First-principles data

(111) surface of cubic bixbyite Y₂O₃, initially clean, following adsorption of 9.3 HF nm⁻², 1.94 nm² cell / r2SCAN+rVV10 (remark: a rebuilt layer, which a real surface needn't reach; from a provisional projection) / mean ICOHP of the intact back bonds to Y before the modification (surface O bonded to 1 H of the added atoms) -4.20 eV / mean ICOHP of the intact back bonds to Y after the modification (surface O bonded to 1 H of the added atoms) -2.80 eV